DFT results

HgInAlTe2Se2 (space group P1, no. 1) was studied in r²SCAN+rVV10, where its tellurium 5s occupation number per atom equals 1.7, its band center ε_5s − E_VBM of occupied Te states equals -10.77 eV, its tellurium 5p occupation number per atom equals 4.4, its band center ε_5p − E_VBM of occupied Te states equals -2.15 eV, its selenium 4p occupation number per atom equals 4.7 and its band center ε_4p − E_VBM of occupied Se states equals -2.59 eV.
Within r2SCAN, AuInGa (space group F-43m, no. 216) is found to have a gold 5d occupation number per atom of 9.5, an occupied Au 5d band centre relative to E_F of -5.49 eV, an indium 5s occupation number per atom of 1.2, an occupied In 5s band centre relative to E_F of -5.72 eV, an indium 5p occupation number per atom of 1.9 and an occupied In 5p band centre relative to E_F of -3.94 eV.
Within r²SCAN+rVV10, C11H15N3O4S (space group P-1, no. 2) is found to have a carbon 2p occupation number per atom of 2.9, a band center ε_2p − E_VBM of occupied C states of -4.62 eV, a hydrogen 1s occupation number per atom of 0.7, a band center ε_1s − E_VBM of occupied H states of -5.07 eV, an oxygen 2p occupation number per atom of 4.6 and a band center ε_2p − E_VBM of occupied O states of -3.14 eV.
Ti5NbSn2 (space group I4/mmm, no. 139) was studied in r2SCAN, where its titanium 3d occupation number per atom equals 2.9, its occupied Ti 3d band centre relative to E_F equals -1.21 eV, its niobium 4d occupation number per atom equals 4.5, its occupied Nb 4d band centre relative to E_F equals -1.34 eV, its tin 5s occupation number per atom equals 1.4 and its occupied Sn 5s band centre relative to E_F equals -8.02 eV.
ZnGa5 (space group P4/mmm, no. 123) was studied in r2SCAN, where its zinc 3d occupation number per atom equals 10, its occupied Zn 3d band centre relative to E_F equals -7.83 eV, its gallium 4s occupation number per atom equals 1.3, its occupied Ga 4s band centre relative to E_F equals -5.32 eV, its gallium 4p occupation number per atom equals 1.9 and its occupied Ga 4p band centre relative to E_F equals -4.50 eV.
Within r²SCAN+rVV10, C10H22Cl6Ga2Se2 (space group P-1, no. 2) is found to have a selenium 4p occupation number per atom of 3.8, a chlorine 3p occupation number per atom of 5.4 and a band center ε_3p − E_VBM of occupied Cl states of -1.34 eV.
Within r2SCAN, CuPtSbSe3 (space group P2_12_12_1, no. 19) is found to have an antimony 5p occupation number per atom of 2.6, a selenium 4p occupation number per atom of 4.5 and a band center ε_4p − E_VBM of occupied Se states of -3.64 eV.
Te6O11Br2 (space group Cmcm, no. 63) was studied in r²SCAN+rVV10, where its tellurium 5s occupation number per atom equals 1.5, its band center ε_5s − E_VBM of occupied Te states equals -8.56 eV, its tellurium 5p occupation number per atom equals 1.8, its band center ε_5p − E_VBM of occupied Te states equals -4.74 eV, its bromine 4p occupation number per atom equals 5.5 and its band center ε_4p − E_VBM of occupied Br states equals -1.04 eV.
PrMgSn (space group Pnma, no. 62) was studied in r2SCAN, where its praseodymium 5d occupation number per atom equals 2.4, its occupied Pr 5d band centre relative to E_F equals -1.78 eV, its tin 5s occupation number per atom equals 1.5, its occupied Sn 5s band centre relative to E_F equals -7.73 eV, its tin 5p occupation number per atom equals 3.6 and its occupied Sn 5p band centre relative to E_F equals -2.30 eV.
ScTi4N5 (space group Immm, no. 71) was studied in r2SCAN, where its scandium 3d occupation number per atom equals 1.5, its occupied Sc 3d band centre relative to E_F equals -4.52 eV, its titanium 3d occupation number per atom equals 2.4, its occupied Ti 3d band centre relative to E_F equals -4.00 eV, its nitrogen 2p occupation number per atom equals 4.2 and its occupied N 2p band centre relative to E_F equals -5.20 eV.
NaYPuCl6 (space group P-31c, no. 163) was studied in r²SCAN+U, where its chlorine 3p occupation number per atom equals 5.5 and its band center ε_3p − E_VBM of occupied Cl states equals -5.73 eV.
RbCa(CO3)F (rubidium calcium fluorocarbonate) (space group P-62m, no. 189) was studied in r2SCAN, where its fluorine 2p occupation number per atom equals 5.8 and its band center ε_2p − E_VBM of occupied F states equals -2.96 eV.
LaCr2CmO6 (space group Pmc2_1, no. 26) was studied in r²SCAN+U, where its lanthanum 5d occupation number per atom equals 1.2, its band center ε_5d − E_VBM of occupied La states equals -3.63 eV, its lanthanum 4f occupation number per atom equals 0.2, its band center ε_4f − E_VBM of occupied La states equals -2.60 eV, its chromium 3d occupation number per atom equals 4.1 and its band center ε_3d − E_VBM of occupied Cr states equals -2.34 eV.
Y2Pt5Ga4 (space group Fmmm, no. 69) was studied in r2SCAN, where its yttrium 4d occupation number per atom equals 1.9, its occupied Y 4d band centre relative to E_F equals -3.03 eV, its platinum 5d occupation number per atom equals 8.9, its occupied Pt 5d band centre relative to E_F equals -4.04 eV, its gallium 4s occupation number per atom equals 1.2 and its occupied Ga 4s band centre relative to E_F equals -7.50 eV.
Hf4Rh12P (space group Im-3m, no. 229) was studied in r2SCAN, where its hafnium 5d occupation number per atom equals 2.8, its occupied Hf 5d band centre relative to E_F equals -2.93 eV, its rhodium 4d occupation number per atom equals 8.2, its occupied Rh 4d band centre relative to E_F equals -2.83 eV, its phosphorus 3p occupation number per atom equals 3.1 and its occupied P 3p band centre relative to E_F equals -6.47 eV.
Within r2SCAN, Sc4GeSiC (space group Cmcm, no. 63) is found to have a silicon 3p occupation number per atom of 3.5, an occupied Si 3p band centre relative to E_F of -2.18 eV, a carbon 2p occupation number per atom of 3.4 and an occupied C 2p band centre relative to E_F of -2.94 eV.
Within r2SCAN, Sc2AuGa (space group P4/mmm) is found to have a gallium 4p occupation number per atom of 2.6 and an occupied Ga 4p band centre relative to E_F of -2.51 eV.
Within r2SCAN, Ta5Mn4Pd (space group P4/mmm, no. 123) is found to have a tantalum 5d occupation number per atom of 4.0, an occupied Ta 5d band centre relative to E_F of -2.90 eV, a manganese 3d occupation number per atom of 6.0, an occupied Mn 3d band centre relative to E_F of -2.05 eV, a palladium 4d occupation number per atom of 9.2 and an occupied Pd 4d band centre relative to E_F of -3.90 eV.
Within r2SCAN, Sc3Ni2IrSn3 (space group P-62m) is found to have a scandium 3d occupation number per atom of 1.9, an occupied Sc 3d band centre relative to E_F of -2.03 eV, a nickel 3d occupation number per atom of 8.9, an occupied Ni 3d band centre relative to E_F of -1.81 eV, an iridium 5d occupation number per atom of 8.2 and an occupied Ir 5d band centre relative to E_F of -2.92 eV.
Within r2SCAN, WMnB (space group C2/m, no. 12) is found to have a tungsten 5d occupation number per atom of 5.0, an occupied W 5d band centre relative to E_F of -3.40 eV, a manganese 3d occupation number per atom of 5.7, an occupied Mn 3d band centre relative to E_F of -2.79 eV, a boron 2p occupation number per atom of 2.7 and an occupied B 2p band centre relative to E_F of -5.54 eV.
Within r2SCAN, NaCm3SiS7 (space group P6_3, no. 173) is found to have a Cm 6d electron count per atom (filled states) of 1.8, a Cm 5f electron count per atom (filled states) of 7.1, a centroid of the occupied Cm 5f PDOS (VBM set to zero) of -2.45 eV, a silicon 3p occupation number per atom of 2.1, a sulfur 3p occupation number per atom of 4.7 and a band center ε_3p − E_VBM of occupied S states of -2.09 eV.
Within r²SCAN+rVV10, BaPd2Bi2 (space group P21/m) is found to have a barium 5p occupation number per atom of 6.0, an occupied Ba 5p band centre relative to E_F of -13.68 eV, a palladium 4d occupation number per atom of 9.4, an occupied Pd 4d band centre relative to E_F of -2.95 eV, a bismuth 6s occupation number per atom of 1.8 and an occupied Bi 6s band centre relative to E_F of -11.10 eV.
Within r2SCAN, Na2YNpO6 (space group P2_1/c, no. 14) is found to have an oxygen 2p occupation number per atom of 4.7 and a band center ε_2p − E_VBM of occupied O states of -1.76 eV.
Within r2SCAN, NbRuRhAu (space group Pmmm, no. 47) is found to have a niobium 4d occupation number per atom of 4.1, an occupied Nb 4d band centre relative to E_F of -3.25 eV, a ruthenium 4d occupation number per atom of 7.4, an occupied Ru 4d band centre relative to E_F of -2.44 eV, a rhodium 4d occupation number per atom of 8.3 and an occupied Rh 4d band centre relative to E_F of -2.84 eV.